formula, symmetry, system, expt., theory, remark, result
ZrIBr2, Amm2, "neutral Br-site vacancy (V_Br) (site 3 of 3), 32-atom supercell", -, HSE06+D3(BJ), -, calculated widest gap near the Fermi level 0.203 eV; calculated gap between filled and empty levels 0.000 eV
Ti3NbMo2Al4, P1, -, -, PET-OMAD-S (machine-learned potential), -, volume 15.7 Å³/atom
Y3Cu2Ga7, R-3m, "neutral B interstitial defect (B_i), 48-atom supercell", -, LDA, -, density of states within about 0.4 eV of the Fermi level 0.338 states/eV per atom
InAlSe3, R3m, "isolated sheet, 1 monolayer", -, LDA+SOC, -, hole mass (harmonic mean over directions) 0.352 m_e
Cs2SrZn2S4, C2/m, "(0 1 0)-oriented surface, 8.1 Å thick film", -, PBEsol, -, ionization potential 4.17 eV
Al2S3, R-3, "Si substituting for Al (site 2 of 3), 1 in 16", undoped Al2S3 (wurtzite): band gap = 4.1 eV (298 K), HSE06, -, calculated widest gap near the Fermi level 1.898 eV; calculated gap between filled and empty levels 0.458 eV; net spin moment of the cell 1 μB; largest spin moment on one atom 0.266 μB
ordered HfSnS2.5Te1.5, Cm, -, -, LDA, -, density of states within about 0.4 eV of the Fermi level 0.225 states/eV per atom
Sc2NiAl4Si2, I4/mmm, -, -, r2SCAN, -, density of states within about 0.2 eV of the Fermi level 0.342 states/eV per atom
RhCo, P4mm, -, -, PBEsol, -, elastic constant C13 184.3 GPa; elastic constant C33 336.4 GPa; elastic constant C44 178.3 GPa; largest spin moment on one atom 1.692 μB; Poisson's ratio (Hill average) 0.266; longitudinal speed of sound in a polycrystal 6.164 km/s
Y2ZnAl, Amm2, "neutral Y interstitial, 24-atom cell", -, r2SCAN+D3(BJ), -, density of states within about 0.4 eV of the Fermi level 0.788 states/eV per atom
YbRu2Si2, -, "(100) film, about 8 Å thick, with Au for the outermost Ru", -, PBEsol, -, mean distance to the nearest neighbour 2.476 Å; height between the outermost atoms 6.415 Å; distance from a replaced site to the nearest atom of the rest of the film 2.365 Å
RbZnInAs2, C2/m, -, -, PBEsol, -, electron effective mass 0.09 m_e
cobalt phosphosulfide, P213, -, "CoPS (pyrite-type derivative, tetragonal): band gap = 0.4 eV (298 K)", HSE06, -, calculated widest gap near the Fermi level 2.103 eV; calculated gap between filled and empty levels 2.103 eV
RuNi2Al3, P-3m1, -, -, MS-PBEl, -, density of states within about 0.4 eV of the Fermi level 0.497 states/eV per atom
K2MoO3S, P-1, "F substituting for S, 1 in 4", -, r2SCAN, -, calculated widest gap near the Fermi level 2.429 eV; calculated gap between filled and empty levels 0.920 eV
ZrTaC2, P4/nmm, "(100) surface, 4.8 Å film", -, vdW-DF-cx, -, density of states within about 0.2 eV of the Fermi level 0.443 states/eV per atom
Mg5Pb3S4Se2Te2, I4mm, -, -, PBEsol, -, volume 23.8 Å³/atom
Ti4CrCN4, R3m, "Pb substitutional on Ti (Pb_Ti) (site 2 of 4), sublattice concentration 1/16", -, r2SCAN+rVV10, -, density of states within about 0.4 eV of the Fermi level 0.347 states/eV per atom; spin polarisation near the Fermi level -4.57 %; net spin moment of the cell 9.998 μB; largest spin moment on one atom 2.438 μB
Zr2AuC, Cmcm, "(0 0 1)-oriented surface, 4.7 Å thick film", -, r2SCAN, -, work function 3.55 eV
Ag3ZnIn8, Pm-3m, -, -, r2SCAN+D4, -, density of states within about 0.4 eV of the Fermi level 0.364 states/eV per atom
Sr3GeN3, R-3, "Sn substitutional on Ge (Sn_Ge), sublattice concentration 1/6", -, BLYP, doubtful: it includes the strain energy of another functional's geometry, substitution energy 0.73 eV
Fe3PtPdNi3, P4mm, "Ag substituting for Pd, 1 in 4", -, PBEsol+DMFT, -, largest lasting moment of a d shell in the paramagnet 2.628 μB; largest instantaneous moment of a d shell 2.817 μB
ordered Mg2PtIn0.5Al0.5, P-6m2, -, -, PBEsol, -, elastic constant C33 139.8 GPa; elastic constant C44 39.18 GPa; Poisson's ratio (Hill average) 0.309; longitudinal speed of sound in a polycrystal 4.564 km/s; transverse speed of sound in a polycrystal 2.399 km/s; elastic Debye temperature 301.8 K
K2NaNbO4, I-4, "(1 0 0)-oriented surface, 11.4 Å thick film", -, PBEsol, -, electron affinity 1.62 eV